Calculated properties

- TmRhZn (Pnma), (210)-oriented surface: BEEF-vdW, on RPBE's structures ΔE_ads of C* (DFT, BEEF-vdW) 3.18 eV, CH₃ adsorption energy (BEEF-vdW) 0.53 eV, ΔE_C* − ΔE_CH₃* (BEEF-vdW) 2.66 eV